crystal & symmetry & case & method & remark & orientationally averaged effective hole mass (harmonic average) [m₀] \\
\hline
macedonite (lead(II) titanate) & - & -1.6% [110] uniaxial strain & PBE & - & 0.493 \\
TiHfLaLiO6 & F-43m, cubic & at 2.5 GPa & PBE & doubtful & 1.448 \\
zirconium platinum sulfide (ZrPtS4) & P2/m, monoclinic & - & rev-vdW-DF2 & - & 0.553 \\
α-Bi2SeO5 & - & - & r2SCAN+D3(BJ) & - & 1.859 \\
lead zirconium oxide (Pb3Zr2O7) & I4/mmm, tetragonal & - & SCAN & - & 0.577 \\
TlSbO3 & R-3, rhombohedral & - & PBE & - & 0.848 \\
scandium orthoaluminate (ScAlO3) & R-3c, rhombohedral & - & AM05 & doubtful: the differences between the cells may be largely numerical noise or rounding & 0.919 \\
ordered Ge2.5Sn0.5N4 & Pm, monoclinic & - & mBJ & doubtful & 4.275 \\
barium zirconium titanium oxide (Ba2ZrTiO6) & Amm2, orthorhombic & - & PBE & doubtful & 1.347 \\
strontium titanium tin oxide (Sr2TiSnO6) & Fm-3m, cubic & - & PBEsol & doubtful & 1.090 \\
K3Cl2Br & P-3m1, trigonal & -2% (0001) biaxial strain & PBE & - & 1.468 \\
Ge4N4OS & Cm, monoclinic & - & r2SCAN & - & 2.101 \\
anhydrous cadmium sulfate (CdSO4) & I-4, tetragonal & - & TPSS & doubtful & 4.451 \\
Sr2OTe & R-3m, rhombohedral & - & r2SCAN & - & 0.432 \\
ordered PbSe0.5Te0.5 & Pm, monoclinic & - & MS2 & doubtful & 0.105 \\
magnesium cadmium zinc oxide (MgCd2ZnO4) & Pm, monoclinic & +1% [001] uniaxial strain & PBE & - & 0.380 \\